Relaxed structures from a DFT study of interstitial H near the interface of SiO2 on Si0.75Ge0.25(110) strained to Si

They can include metastable forms and reference structures, such as a clean host or a free molecule. Learned potentials proposed many of the starting structures, and made any amorphous part.

A periodic cell (Ge24H7O73Si128, charge -1), relaxed in r2SCAN:
232
Lattice="10.8886 0 0 0 11.5491 0 -0.1192 0.8476 31.2664" pbc="T T T"
Si 1.511 4.105 0.542
Si 1.495 0.331 0.615
Si 7.934 2.168 0.634
Si 7.967 6.086 0.627
Si 1.464 7.909 0.647
Si 2.865 6.047 0.673
Si 2.728 9.89 0.702
Si 6.632 0.222 0.85
Si 2.901 2.211 0.771
Si 6.683 4.142 0.832
Si 6.713 8.045 0.834
Si 8.078 9.944 0.799
Si 0.005 0.309 2.5
Si 9.495 2.208 2.454
Si 0.02 4.126 2.451
Si 9.494 6.03 2.46
Ge 0.016 7.957 2.565
Si 9.539 9.93 2.616
Si 4.029 6.055 2.706
Si 3.989 9.911 2.692
Si 5.349 0.254 2.78
Si 4.045 2.188 2.786
Ge 5.403 4.129 2.806
Ge 5.398 8.002 2.787
Si 1.236 0.274 4.538
Si 8.161 2.197 4.465
Si 1.282 4.163 4.487
Si 8.201 6.047 4.492
Si 6.783 0.293 4.617
Ge 2.612 2.203 4.645
Si 2.667 6.051 4.597
Si 1.297 7.947 4.607
Ge 2.643 9.905 4.634
Ge 8.184 9.908 4.599
Si 6.855 4.133 4.656
Si 6.823 7.949 4.668
Si 10.85 0.247 6.507
Ge 9.463 2.172 6.482
Ge -0.021 4.152 6.495
Si 4.076 6.044 6.5
Si 9.493 6.089 6.466
Si 10.861 7.981 6.549
Si 5.454 0.259 6.56
Ge 4.072 2.21 6.593
Si 5.468 4.146 6.553
Si 5.432 7.972 6.568
Si 4.078 9.899 6.563
Si 9.509 9.892 6.579
Ge 8.122 6.061 8.426
Ge 1.341 0.266 8.472
Si 6.784 0.267 8.492
Si 2.7 2.22 8.536
Si 8.12 2.191 8.471
Si 1.331 4.106 8.483
Si 6.768 4.104 8.494
Ge 2.716 6.05 8.471
Si 1.333 7.995 8.479
Si 6.745 8.004 8.525
Si 2.736 9.873 8.503
Si 8.138 9.899 8.495
Si 9.482 2.183 10.399
Si -0.018 4.081 10.412
Si 4.069 6.086 10.431
Ge 9.536 6.058 10.407
Si 0.004 8.021 10.431
Si 9.5 9.9 10.414
Si -0.041 11.814 10.437
Si 4.011 2.201 10.472
Ge 5.415 4.125 10.464
Si 5.428 7.984 10.482
Si 4.034 9.862 10.473
Ge 5.406 11.814 10.454
Si 8.143 2.185 12.339
Ge 2.657 6.075 12.342
Si 2.672 2.182 12.397
Si 1.317 4.101 12.351
Si 6.78 4.077 12.422
Ge 8.127 6.044 12.395
Si 1.296 8.029 12.402
Si 6.738 7.987 12.445
Si 2.705 9.902 12.42
Ge 8.157 9.895 12.395
Si 1.337 11.803 12.357
Si 6.773 11.833 12.417
Si 4.049 2.158 14.306
Ge 9.494 2.219 14.302
Si 0.009 4.135 14.297
Si 5.394 4.065 14.313
Ge 4.069 6.058 14.321
Si 9.546 6.054 14.305
Si -0.032 7.983 14.357
Si 5.42 8.013 14.406
Si 4.036 9.909 14.395
Si 9.485 9.873 14.386
Ge 0.009 11.793 14.35
Si 5.422 11.821 14.35
Si 1.446 4.098 16.167
Ge 8.12 6.098 16.198
Si 2.773 2.164 16.273
Ge 8.102 2.383 16.277
Si 2.738 6.018 16.282
Si 8.061 9.95 16.258
Si 1.355 11.839 16.336
Si 6.79 11.904 16.266
Si 6.473 4.404 16.362
H 5.447 5.709 16.438
Ge 1.298 7.948 16.376
Si 6.711 8.041 16.387
Si 2.704 9.905 16.379
Si 9.645 2.309 18.14
Si 0.186 4.17 18.095
Si 9.514 5.913 18.072
Si 4.056 5.961 18.225
Si 9.407 9.974 18.158
Si 5.451 11.775 18.198
Si 4.066 2.118 18.26
Si 10.645 7.967 18.264
Si -0.038 11.812 18.255
Si 5.395 4.036 18.409
Si 5.307 7.922 18.353
Si 4.012 9.944 18.375
O 8.516 5.453 19.317
H 3.088 2.024 19.388
O 8.627 2.698 19.393
O 1.061 4.328 19.508
O 3.045 6.084 19.549
O 6.413 11.723 19.546
O 8.525 10.113 19.558
O 0.848 11.566 19.632
O 6.363 3.987 19.758
O 6.128 7.688 19.796
O 3.132 10.26 19.757
Si 7.966 4.065 19.955
Si 1.901 5.374 20.425
Si 0.269 7.939 20.538
Si 7.426 10.868 20.458
Si 1.781 10.643 20.577
O 0.96 6.543 21.036
O 1.093 9.251 21.035
H 9.835 8.002 21.195
Si 6.127 8.201 21.317
O 6.672 9.725 21.33
O 8.391 4.105 21.496
O 8.091 11.906 21.509
O 2.532 4.56 21.668
O 1.989 11.474 21.948
O 4.644 8.23 21.992
O 6.994 7.222 22.304
O 3.112 2.132 22.582
O 4.973 4.013 22.581
Si 3.375 3.722 22.727
Si 8.78 4.615 22.95
Si 7.718 0.857 22.995
O 6.613 2.029 23.005
O 9.213 6.184 23.023
Si 2.112 0.995 23.145
O 10.025 3.763 23.508
Si 8.113 7.284 23.486
O 0.734 1.694 23.645
Si 6.109 3.439 23.594
Si 4.462 8.353 23.594
O 8.432 8.877 23.672
O 9.05 1.322 23.756
O 7.405 4.388 23.805
O 7.053 11.191 23.8
O 3.212 9.287 23.972
Si 10.243 2.309 24.185
O 4.14 6.88 24.212
O 5.827 8.953 24.246
O 2.955 4.079 24.265
Si 7.242 9.73 24.411
O 2.719 11.796 24.459
H 0.409 9.229 24.675
O 0.803 10.09 24.832
O 5.371 3.304 25.044
O 7.827 6.853 25.048
Si 2.404 10.285 24.958
Si 3.917 3.821 25.551
Si 3.624 6.715 25.742
O 10.144 2.526 25.8
O 2.019 6.976 25.839
O 7.596 9.932 25.979
O 10.298 7.16 26.11
O 9.082 4.885 26.334
O 4.015 5.253 26.314
Si 8.819 6.481 26.276
H 6.678 0.723 26.482
O 3.283 2.702 26.515
O 2.876 10.041 26.497
O 4.382 7.862 26.579
Si 0.815 7.049 26.913
Si 9.476 3.442 26.954
Si 6.775 10.907 26.996
O 5.314 10.291 27.205
Si 4.076 9.289 27.28
O 8.138 2.806 27.623
O 8.151 7.047 27.632
O 1.387 1.325 27.78
Si 2.664 2.297 27.937
O 0.89 5.771 27.875
O 1.015 8.318 27.88
O 10.485 3.597 28.215
O 7.488 10.907 28.448
O 9.878 12.05 28.544
O 2.188 3.645 28.708
O 9.69 9.449 28.705
O 3.748 1.497 28.839
Si 0.805 4.478 28.817
O 3.849 8.894 28.84
O 7.383 4.963 28.917
Si 7.46 3.365 28.986
Si 7.432 6.562 28.988
Si 0.366 9.199 29.049
Si 0.553 12.142 28.952
O 5.937 2.851 29.071
O 5.925 7.161 29.072
O 1.123 10.632 29.115
Si 8.944 10.836 29.092
Si 4.767 8.001 29.841
Si 4.807 2.075 29.915
O 8.313 2.923 30.305
O 8.321 6.992 30.286
O 0.676 1.349 30.381
O 0.562 4.884 30.364
O 0.486 8.529 30.513
O 3.786 6.989 30.645
O 8.875 10.926 30.699
O 5.523 0.914 30.78
H 3.552 10.755 30.828
O 4.002 3.062 30.911
O 5.515 9.015 30.852
H 5.592 5.036 30.979

A periodic cell (Ge24H7O73Si128, net moment 1 μB), relaxed in r2SCAN:
232
Lattice="10.8886 0 0 0 11.5491 0 -0.1192 0.8476 31.2664" pbc="T T T"
Si 1.51 4.1 0.543
Si 1.492 0.326 0.612
Si 7.931 2.163 0.631
Si 7.964 6.08 0.628
Si 1.462 7.904 0.646
Si 2.862 6.042 0.672
Si 2.724 9.885 0.699
Si 6.631 0.216 0.849
Si 2.899 2.205 0.77
Si 6.68 4.137 0.831
Si 6.711 8.039 0.835
Si 8.076 9.938 0.799
Si 0.002 0.305 2.498
Si 9.493 2.204 2.451
Si 0.016 4.122 2.45
Si 9.493 6.026 2.46
Ge 0.013 7.952 2.564
Si 9.538 9.926 2.615
Si 4.026 6.051 2.705
Si 3.985 9.907 2.689
Si 5.345 0.249 2.778
Si 4.042 2.183 2.785
Ge 5.398 4.125 2.804
Ge 5.393 7.998 2.787
Si 1.233 0.271 4.536
Si 8.156 2.194 4.459
Si 1.28 4.16 4.485
Si 8.197 6.044 4.488
Si 6.78 0.29 4.613
Ge 2.607 2.2 4.641
Si 2.663 6.048 4.594
Si 1.294 7.944 4.604
Ge 2.639 9.902 4.63
Ge 8.181 9.904 4.596
Si 6.852 4.129 4.652
Si 6.82 7.947 4.665
Si 10.844 0.244 6.504
Ge 9.46 2.169 6.474
Si 5.463 4.143 6.547
Ge 10.862 4.15 6.49
Si 4.074 6.042 6.495
Si 9.49 6.088 6.461
Si 10.856 7.979 6.544
Si 5.449 0.257 6.554
Ge 4.068 2.207 6.586
Si 5.427 7.97 6.564
Si 4.075 9.897 6.557
Si 9.505 9.889 6.575
Ge 8.114 6.062 8.418
Ge 1.338 0.264 8.465
Si 6.78 0.265 8.484
Si 2.695 2.217 8.528
Si 8.116 2.188 8.461
Si 1.328 4.105 8.476
Si 6.765 4.102 8.485
Ge 2.711 6.048 8.463
Si 1.329 7.994 8.473
Si 6.738 8.006 8.521
Si 2.731 9.871 8.496
Si 8.134 9.898 8.491
Si 9.483 2.181 10.384
Si -0.022 4.081 10.404
Ge 5.406 4.124 10.45
Si 4.064 6.086 10.421
Ge 9.533 6.058 10.394
Si 0.001 8.02 10.424
Si 9.498 9.899 10.408
Ge 5.401 11.811 10.444
Si 10.847 11.814 10.431
Si 4.006 2.198 10.463
Si 5.42 7.986 10.478
Si 4.023 9.864 10.469
Si 8.13 2.181 12.313
Si 1.312 4.101 12.344
Ge 2.652 6.075 12.333
Si 2.668 2.186 12.39
Si 6.78 4.08 12.398
Ge 8.126 6.045 12.38
Si 1.29 8.029 12.398
Si 6.735 7.985 12.436
Si 2.696 9.902 12.423
Ge 8.157 9.89 12.389
Si 1.327 11.811 12.361
Si 6.769 11.826 12.404
Si 4.039 2.151 14.303
Ge 9.492 2.239 14.262
Si 5.396 4.05 14.288
Si 0.015 4.148 14.298
Ge 4.072 6.047 14.3
Si 9.541 6.059 14.291
Si 5.407 11.811 14.326
Si -0.023 7.979 14.362
Si 5.423 8.005 14.4
Si 4.028 9.897 14.393
Si 9.481 9.869 14.383
Ge 0 11.789 14.361
Si 1.447 4.092 16.173
Ge 8.135 6.098 16.199
Si 2.771 2.158 16.273
Ge 8.159 2.259 16.277
Si 6.527 4.332 16.336
Si 2.757 6.002 16.281
Si 8.073 9.947 16.262
Si 1.353 11.834 16.339
Si 6.739 11.868 16.26
H 5.526 5.586 16.442
Ge 1.31 7.939 16.38
Si 6.711 8.037 16.39
Si 2.705 9.899 16.38
Si 0.19 4.184 18.104
Si 9.514 5.919 18.084
Si 9.655 2.32 18.178
Si 9.406 9.964 18.171
Si 5.442 11.762 18.22
Si 4.069 2.113 18.255
Si 4.037 5.958 18.261
Si 10.658 7.963 18.27
Si -0.034 11.798 18.26
Si 5.391 4.039 18.411
Si 5.312 7.911 18.368
Si 3.999 9.933 18.382
O 8.517 5.464 19.325
H 3.114 2.06 19.403
O 8.617 2.711 19.401
O 1.055 4.327 19.519
O 6.428 11.718 19.541
O 3.027 6.084 19.566
O 8.528 10.101 19.567
O 0.851 11.572 19.633
O 6.364 4.006 19.744
O 6.127 7.678 19.805
O 3.12 10.246 19.757
Si 7.965 4.082 19.973
Si 1.888 5.367 20.453
Si 7.43 10.86 20.471
Si 0.256 7.935 20.556
Si 1.776 10.641 20.589
O 0.946 6.539 21.049
O 1.075 9.254 21.033
H 9.815 7.997 21.194
Si 6.124 8.192 21.333
O 6.661 9.719 21.325
O 8.383 4.115 21.507
O 8.094 11.902 21.512
O 2.533 4.554 21.679
O 1.991 11.475 21.947
O 4.639 8.218 21.998
O 7.001 7.215 22.306
O 3.113 2.127 22.58
O 4.974 4.007 22.585
Si 3.379 3.715 22.743
Si 7.72 0.852 23.005
O 6.621 2.03 23.002
Si 8.78 4.615 22.969
O 9.214 6.182 23.031
Si 2.114 0.993 23.154
O 10.024 3.754 23.506
Si 8.115 7.284 23.498
O 0.736 1.693 23.645
Si 6.109 3.433 23.605
Si 4.455 8.345 23.604
O 8.428 8.877 23.673
O 9.056 1.311 23.759
O 7.403 4.386 23.817
O 7.046 11.185 23.796
O 3.208 9.283 23.974
Si 10.244 2.302 24.193
O 4.136 6.871 24.217
O 5.827 8.945 24.242
O 2.956 4.07 24.276
Si 7.238 9.728 24.417
O 2.721 11.788 24.459
H 0.372 9.245 24.819
O 0.797 10.105 24.816
O 5.368 3.292 25.05
Si 2.398 10.279 24.963
O 7.829 6.852 25.055
Si 3.918 3.813 25.565
O 10.144 2.522 25.803
Si 3.625 6.708 25.751
O 2.021 6.967 25.849
O 7.591 9.932 25.982
O 10.301 7.161 26.112
O 9.088 4.883 26.334
O 4.021 5.246 26.321
Si 8.823 6.478 26.284
H 6.679 0.723 26.489
O 3.281 2.694 26.523
O 2.866 10.027 26.5
O 4.387 7.86 26.579
Si 0.816 7.04 26.922
Si 9.474 3.439 26.958
Si 6.769 10.906 27.002
O 5.305 10.295 27.199
Si 4.073 9.284 27.282
O 8.133 2.804 27.62
O 8.156 7.043 27.639
O 1.381 1.319 27.783
Si 2.659 2.289 27.945
O 0.884 5.762 27.882
O 1.014 8.313 27.884
O 10.481 3.589 28.221
O 7.48 10.898 28.455
O 9.871 12.043 28.545
O 2.183 3.637 28.716
O 9.686 9.441 28.705
O 3.742 1.488 28.847
Si 0.8 4.469 28.823
O 3.849 8.889 28.841
O 7.38 4.958 28.92
Si 7.455 3.359 28.985
Si 7.431 6.557 28.991
Si 0.546 12.136 28.953
O 5.932 2.844 29.07
O 5.926 7.158 29.075
Si 0.361 9.193 29.053
O 1.117 10.626 29.121
Si 8.939 10.828 29.093
Si 4.766 7.995 29.843
Si 4.805 2.068 29.916
O 8.309 2.916 30.304
O 8.321 6.985 30.291
O 0.668 1.344 30.383
O 0.555 4.877 30.37
O 0.479 8.522 30.517
O 3.786 6.983 30.647
O 8.874 10.917 30.701
O 5.521 0.907 30.782
H 3.554 10.749 30.829
O 4.003 3.057 30.916
O 5.511 9.009 30.856
H 5.587 5.032 30.98

A periodic cell (Ge24H7O73Si128, net moment 1 μB), relaxed in r2SCAN:
232
Lattice="10.8886 0 0 0 11.5491 0 -0.1192 0.8476 31.2664" pbc="T T T"
Si 1.51 4.104 0.54
Si 1.489 0.327 0.611
Si 7.93 2.162 0.627
Si 7.965 6.079 0.626
Si 2.862 6.044 0.673
Si 1.461 7.905 0.651
Si 2.724 9.886 0.697
Si 6.63 0.215 0.845
Si 2.897 2.207 0.763
Si 6.68 4.136 0.829
Si 6.713 8.038 0.836
Si 8.076 9.938 0.801
Si 9.494 2.203 2.446
Si 0.018 4.121 2.447
Si 0.003 0.304 2.498
Si 9.495 6.025 2.457
Ge 0.014 7.951 2.568
Si 9.54 9.925 2.614
Si 4.028 6.05 2.705
Si 3.986 9.906 2.685
Si 5.345 0.249 2.774
Si 4.042 2.182 2.778
Ge 5.4 4.123 2.802
Ge 5.394 7.997 2.785
Si 1.237 0.269 4.533
Si 8.159 2.192 4.455
Si 1.283 4.158 4.481
Si 8.199 6.042 4.484
Si 6.782 0.288 4.607
Ge 2.611 2.198 4.637
Si 6.855 4.127 4.649
Si 2.666 6.045 4.595
Si 1.297 7.942 4.606
Ge 2.642 9.9 4.627
Ge 8.182 9.902 4.592
Si 6.823 7.944 4.661
Si 10.848 0.241 6.499
Ge 9.463 2.165 6.47
Si 5.469 4.141 6.546
Ge 10.863 4.147 6.483
Si 4.079 6.038 6.495
Si 9.492 6.085 6.457
Si 10.859 7.976 6.544
Si 5.456 0.254 6.551
Ge 4.074 2.205 6.581
Si 5.433 7.966 6.56
Si 4.082 9.893 6.552
Si 9.508 9.886 6.568
Ge 8.121 6.056 8.417
Ge 1.348 0.259 8.455
Si 6.787 0.26 8.482
Si 2.695 2.218 8.517
Si 8.123 2.183 8.458
Si 1.329 4.103 8.467
Si 6.772 4.096 8.485
Ge 2.714 6.043 8.462
Si 1.335 7.99 8.471
Si 6.745 8 8.516
Si 2.738 9.867 8.49
Si 8.143 9.892 8.485
Si 9.498 2.17 10.376
Si -0.014 4.077 10.399
Si 4.071 6.077 10.419
Ge 9.545 6.055 10.392
Si 0.017 8.012 10.429
Si 9.511 9.895 10.397
Si -0.026 11.807 10.42
Ge 5.392 11.816 10.431
Si 4.002 2.2 10.45
Ge 5.415 4.116 10.451
Si 5.424 7.978 10.47
Si 4.032 9.856 10.462
Si 8.15 2.168 12.304
Si 1.317 4.088 12.342
Ge 2.671 6.051 12.345
Ge 8.135 9.909 12.348
Si 1.339 11.799 12.349
Si 2.68 2.177 12.385
Si 6.813 4.066 12.384
Ge 8.136 6.044 12.376
Si 1.307 8.014 12.41
Si 6.744 7.986 12.42
Si 2.704 9.895 12.412
Si 6.757 11.836 12.386
Si 4.059 2.158 14.293
Ge 9.52 2.212 14.253
Si 5.477 4.024 14.306
Si 0.012 4.151 14.29
Ge 4.181 6.017 14.256
Si 9.52 6.049 14.31
Si 10.79 8.003 14.311
Si 9.44 9.884 14.341
Ge 0.011 11.77 14.338
Si 5.415 11.807 14.326
Si 5.437 8.021 14.388
Si 4.027 9.893 14.385
Si 1.46 4.042 16.146
Si 2.768 2.138 16.242
Ge 8.074 6.039 16.203
Ge 8.21 2.183 16.283
Si 6.736 4.073 16.286
Si 3.018 5.71 16.255
Si 8.073 9.907 16.253
Si 1.351 11.836 16.323
Si 6.748 11.822 16.267
H 2.057 6.958 16.42
Si 6.696 8.011 16.386
Ge 0.986 8.341 16.391
Si 2.715 9.952 16.38
Si 0.207 4.201 18.071
Si 9.501 5.916 18.069
Si 4.076 2.161 18.201
Si 9.71 2.304 18.173
Si 9.357 9.994 18.195
Si 5.423 11.791 18.216
Si 5.48 4.036 18.3
Si 4.132 5.921 18.272
Si 10.549 8 18.334
Si -0.018 11.782 18.253
Si 5.307 7.931 18.369
Si 3.999 9.945 18.385
H 3.151 2.142 19.375
O 8.721 2.691 19.435
O 8.572 5.438 19.352
O 1.045 4.332 19.502
O 3.086 5.994 19.539
O 6.432 3.937 19.649
O 8.446 10.189 19.557
O 0.874 11.555 19.62
O 6.345 11.782 19.584
O 6.129 7.711 19.804
O 3.143 10.245 19.774
Si 8.01 4.046 19.97
Si 1.914 5.341 20.433
Si 7.363 10.918 20.492
Si 0.278 7.937 20.581
Si 1.793 10.644 20.595
O 1.014 6.55 21.018
O 1.1 9.255 21.044
H 9.86 7.976 21.264
Si 6.113 8.217 21.336
O 6.619 9.755 21.339
O 8.331 4.095 21.526
O 8.047 11.942 21.534
O 2.526 4.526 21.673
O 1.993 11.486 21.949
O 4.628 8.212 22.001
O 7.001 7.239 22.296
O 3.127 2.123 22.607
O 4.972 4.019 22.6
Si 3.377 3.713 22.752
Si 7.702 0.866 23.039
Si 8.761 4.613 22.973
O 9.201 6.18 23.018
O 6.6 2.036 23.061
Si 2.111 0.995 23.164
O 10.012 3.756 23.501
Si 8.112 7.291 23.492
O 0.732 1.702 23.64
Si 6.097 3.452 23.634
Si 4.45 8.344 23.608
O 8.428 8.884 23.675
O 9.051 1.314 23.776
O 7.396 4.399 23.842
O 7.043 11.188 23.823
O 3.206 9.285 23.981
Si 10.242 2.309 24.195
O 4.132 6.871 24.224
O 5.825 8.942 24.241
O 2.942 4.083 24.279
Si 7.235 9.724 24.428
O 2.703 11.785 24.471
H 0.362 9.232 24.831
O 0.786 10.092 24.818
O 7.829 6.859 25.049
Si 2.386 10.274 24.971
O 5.352 3.324 25.077
Si 3.893 3.829 25.577
O 10.152 2.535 25.805
Si 3.612 6.721 25.757
O 2.01 6.993 25.843
O 7.582 9.916 25.996
O 10.294 7.17 26.116
O 9.086 4.89 26.332
O 3.986 5.259 26.34
Si 8.817 6.485 26.282
H 6.695 0.72 26.494
O 3.256 2.701 26.524
O 2.85 10.026 26.509
O 4.381 7.869 26.582
Si 0.81 7.046 26.923
Si 9.473 3.447 26.958
Si 6.765 10.902 27.008
O 5.291 10.311 27.194
Si 4.066 9.293 27.287
O 8.131 2.808 27.614
O 8.146 7.046 27.635
O 1.371 1.316 27.788
Si 2.647 2.287 27.949
O 0.891 5.755 27.865
O 1.008 8.306 27.899
O 10.473 3.597 28.226
O 7.469 10.887 28.465
O 9.86 12.038 28.543
O 2.175 3.632 28.727
O 9.678 9.436 28.709
O 3.738 1.487 28.842
Si 0.797 4.474 28.823
O 3.849 8.896 28.846
O 7.373 4.959 28.916
Si 7.451 3.36 28.98
Si 7.426 6.558 28.989
Si 0.534 12.133 28.957
O 5.93 2.841 29.063
O 5.921 7.16 29.074
Si 0.352 9.191 29.062
O 1.107 10.624 29.127
Si 8.931 10.823 29.096
Si 4.765 7.999 29.845
Si 4.803 2.066 29.911
O 8.305 2.917 30.298
O 8.318 6.984 30.287
O 0.656 1.342 30.386
O 0.554 4.894 30.366
O 0.469 8.523 30.528
O 3.784 6.987 30.648
O 8.875 10.916 30.704
O 5.521 0.906 30.777
H 3.551 10.749 30.826
O 4.003 3.055 30.911
O 5.513 9.011 30.857
H 5.587 5.033 30.979

A periodic cell (Ge24H7O73Si128, net moment 1 μB), relaxed in r2SCAN:
232
Lattice="10.8886 0 0 0 11.5491 0 -0.1192 0.8476 31.2664" pbc="T T T"
Si 1.512 4.103 0.541
Si 1.495 0.327 0.611
Si 7.936 2.164 0.63
Si 7.97 6.08 0.628
Si 1.464 7.905 0.65
Si 2.865 6.043 0.673
Si 2.728 9.886 0.697
Si 2.902 2.208 0.766
Si 6.685 4.137 0.832
Si 6.717 8.039 0.835
Si 8.081 9.939 0.802
Si 6.638 0.217 0.853
Si 9.499 2.204 2.448
Si 0.022 4.122 2.45
Si 0.009 0.306 2.498
Si 9.499 6.027 2.459
Ge 0.019 7.952 2.569
Si 9.546 9.926 2.615
Si 4.031 6.052 2.705
Si 3.991 9.907 2.685
Si 5.349 0.251 2.778
Si 4.045 2.184 2.782
Ge 5.402 4.125 2.803
Ge 5.398 7.998 2.784
Si 1.241 0.272 4.534
Si 8.162 2.194 4.457
Si 1.287 4.16 4.482
Si 8.203 6.044 4.486
Si 6.787 0.29 4.611
Ge 2.615 2.2 4.64
Si 2.669 6.048 4.594
Si 1.301 7.944 4.606
Ge 2.646 9.902 4.627
Ge 8.187 9.905 4.593
Si 6.858 4.13 4.65
Si 6.827 7.947 4.66
Si 10.852 0.245 6.5
Ge 9.467 2.169 6.471
Si 5.471 4.144 6.547
Ge -0.02 4.15 6.485
Si 4.083 6.042 6.493
Si 9.497 6.087 6.458
Si -0.026 7.98 6.545
Si 5.458 0.257 6.553
Ge 4.078 2.208 6.583
Si 5.435 7.971 6.558
Si 4.082 9.898 6.553
Si 9.512 9.89 6.572
Ge 8.124 6.061 8.414
Ge 1.347 0.266 8.46
Si 6.79 0.264 8.483
Si 2.703 2.219 8.522
Si 8.124 2.187 8.458
Si 1.336 4.105 8.469
Si 6.775 4.101 8.485
Ge 2.717 6.049 8.459
Si 1.338 7.996 8.471
Si 6.749 8.005 8.511
Si 2.74 9.873 8.492
Si 8.146 9.897 8.489
Si 9.489 2.182 10.381
Si -0.016 4.081 10.395
Si 4.08 6.085 10.412
Ge 9.545 6.059 10.388
Si 0.018 8.017 10.427
Si 9.516 9.9 10.404
Si -0.03 11.817 10.427
Ge 5.407 11.815 10.44
Si 4.01 2.199 10.457
Ge 5.416 4.121 10.45
Si 5.432 7.987 10.464
Si 4.036 9.862 10.462
Si 8.141 2.192 12.316
Si 1.311 4.093 12.337
Ge 2.662 6.053 12.322
Si 2.678 2.183 12.387
Si 6.79 4.092 12.398
Ge 8.136 6.054 12.371
Si 1.306 8.019 12.406
Si 6.75 7.996 12.416
Si 2.71 9.897 12.414
Ge 8.164 9.904 12.375
Si 1.343 11.801 12.352
Si 6.776 11.836 12.399
Si 4.058 2.156 14.295
Ge 9.531 2.229 14.252
Si 5.441 4.042 14.324
Si 0.027 4.17 14.299
Ge 4.119 6.027 14.265
Si 9.524 6.063 14.298
Si -0.045 7.984 14.347
Ge 0.014 11.785 14.342
Si 5.415 11.807 14.321
Si 5.43 8.012 14.368
Si 4.028 9.898 14.388
Si 9.476 9.872 14.371
Si 1.51 4.179 16.137
Si 2.777 2.209 16.25
Ge 8.078 6.053 16.194
Ge 8.21 2.188 16.27
Si 6.747 4.084 16.269
Si 2.845 6.224 16.316
Si 8.066 9.897 16.261
Si 6.754 11.823 16.254
Si 1.357 11.882 16.324
H 3.863 7.49 16.358
Ge 1.241 8.023 16.382
Si 6.673 8.003 16.381
Si 2.693 9.941 16.375
Si 0.22 4.237 18.049
Si 9.51 5.953 18.057
Si 4.103 2.161 18.206
Si 9.707 2.341 18.157
Si 9.393 9.995 18.177
Si 5.441 11.779 18.206
Si 5.464 4.062 18.253
Si 4.066 5.951 18.308
Si 10.627 7.996 18.274
Si -0.02 11.819 18.252
Si 5.29 7.923 18.388
Si 3.992 9.952 18.376
H 3.177 2.16 19.379
O 8.699 2.761 19.394
O 8.593 5.503 19.357
O 1.054 4.36 19.484
O 6.408 11.748 19.543
O 6.417 4.043 19.607
O 8.517 10.15 19.57
O 0.864 11.582 19.622
O 3.167 5.927 19.68
O 6.144 7.723 19.808
O 3.134 10.269 19.765
Si 7.996 4.114 19.945
Si 1.902 5.326 20.476
Si 0.273 7.937 20.546
Si 7.413 10.896 20.477
Si 1.781 10.653 20.586
O 1.008 6.559 21.015
O 1.082 9.262 21.016
H 9.844 7.974 21.209
Si 6.124 8.223 21.339
O 6.654 9.753 21.336
O 8.306 4.13 21.504
O 8.073 11.94 21.517
O 2.426 4.483 21.737
O 4.637 8.235 22.001
O 1.976 11.476 21.953
O 6.997 7.241 22.308
O 3.125 2.099 22.632
O 4.933 4.016 22.594
Si 3.344 3.693 22.778
Si 7.696 0.87 23.015
O 6.6 2.048 23.014
Si 8.741 4.624 22.958
O 9.198 6.186 23.022
Si 2.091 0.98 23.172
O 9.983 3.751 23.482
Si 8.112 7.299 23.498
O 0.712 1.701 23.63
Si 6.082 3.452 23.608
Si 4.452 8.349 23.608
O 8.424 8.894 23.677
O 9.031 1.312 23.781
O 7.371 4.412 23.819
O 7.023 11.196 23.796
O 3.201 9.28 23.982
Si 10.223 2.31 24.186
O 4.138 6.872 24.221
O 5.822 8.95 24.248
O 2.931 4.064 24.309
Si 7.229 9.74 24.419
O 2.666 11.77 24.485
H 0.358 9.189 24.841
O 0.774 10.053 24.833
Si 2.372 10.254 24.979
O 5.355 3.304 25.059
O 7.835 6.866 25.057
Si 3.908 3.817 25.587
O 10.147 2.54 25.796
Si 3.628 6.715 25.756
O 2.024 6.982 25.853
O 7.582 9.947 25.984
O 10.306 7.163 26.116
O 9.084 4.889 26.333
O 4.014 5.254 26.336
Si 8.825 6.486 26.285
H 6.67 0.736 26.5
O 3.288 2.693 26.548
O 2.851 10.012 26.513
O 4.395 7.864 26.582
Si 0.819 7.04 26.927
Si 9.473 3.446 26.956
Si 6.76 10.917 27.006
O 5.293 10.307 27.199
Si 4.071 9.285 27.288
O 8.133 2.806 27.616
O 8.158 7.046 27.641
O 1.379 1.314 27.79
O 0.896 5.752 27.873
O 1.008 8.303 27.903
Si 2.656 2.282 27.962
O 10.477 3.592 28.222
O 7.472 10.899 28.458
O 9.866 12.041 28.543
O 2.178 3.627 28.735
O 9.678 9.44 28.708
Si 0.799 4.468 28.826
O 3.852 8.888 28.846
O 3.737 1.478 28.864
O 7.378 4.957 28.916
Si 7.454 3.358 28.981
Si 7.433 6.556 28.991
Si 0.539 12.132 28.957
O 5.932 2.838 29.066
O 5.929 7.158 29.076
Si 0.351 9.19 29.063
O 1.11 10.622 29.128
Si 8.933 10.828 29.093
Si 4.771 7.995 29.846
Si 4.809 2.065 29.921
O 8.308 2.916 30.301
O 8.325 6.981 30.29
O 0.66 1.341 30.387
O 0.552 4.885 30.37
O 0.467 8.525 30.529
O 3.791 6.983 30.651
O 8.874 10.92 30.701
O 5.528 0.906 30.786
H 3.556 10.748 30.826
O 4.013 3.059 30.92
O 5.518 9.011 30.857
H 5.594 5.034 30.98
